GFN1-xTB (tight binding) gives HfZrTi2S8 (Cmm2) (+1% biaxial strain in the (001) plane) a calculated energy band gap of 0.29 eV.
PBEsol predicts that PtAu intermetallic (P-6m2) ((0001) in-plane biaxial strain of +2.25%) (remark: doubtful) has a N(E) within ~0.2 eV of EF of 0.591 states/eV per atom and an E_strain of 16.74 meV atom⁻¹.